Computed values

- Ni₄O₈Sr [R-3m, No. 166]: DFT-HSE06 volume 12.7 Å³ per atom
- Hf₂O₆Sn [P4₂/mnm, No. 136]: r2SCAN+rVV10 volume 12.3 Å³ per atom
- AsCaLi [P4/nmm, No. 129]: DFT-r2SCAN volume 20.7 Å³ per atom
- Sc4ZrN2 [R3m]: DFT-r2SCAN volume 17.1 Å³ per atom
- Sr2Mg3S5 [Cmcm]: DFT-r2SCAN volume 22.7 Å³ per atom
- BiGaO₃ [R3c, No. 161]: optB86b-vdW volume 12.2 Å³ per atom
- AuCd₂S₄Sb [P-3m1, No. 164]: DFT-r2SCAN volume 26.2 Å³ per atom
- Au₂CuSe₄Ti [P2₁/m, No. 11]: r2SCAN+rVV10 volume 20.8 Å³ per atom
- ScSnSbS5 [Pnma]: r2SCAN+rVV10 volume 24.0 Å³ per atom
- VWO4 [Cmmm]: r2SCAN+U volume 10.9 Å³ per atom
- CaSmNiFeO6 [R3]: r2SCAN+U volume 10.8 Å³ per atom
- N₄Sc₃Ti [Cmmm, No. 65]: DFT-r2SCAN volume 10.8 Å³ per atom
- Au₂MnZr [P4/nmm, No. 129]: DFT-r2SCAN volume 18.1 Å³ per atom
- B₃Pd₇ [P6₃mc, No. 186]: DFT-r2SCAN volume 12.3 Å³ per atom
- Si3B4 [P-1]: DFT-r2SCAN volume 12.7 Å³ per atom
- IrSiO4 [P1], no spin: DFT-r2SCAN volume 11.3 Å³ per atom